formula & symmetry & method & mean plasma energy ħω_p [eV] \\
\hline
Zr5P3Te4 & P-3m1 & r2SCAN+rVV10, from the Fermi surface & 3.01 \\
Bi₃Zr₃CsTe & R3̄m, No. 166 & r2SCAN, from the Fermi surface & 1.88 \\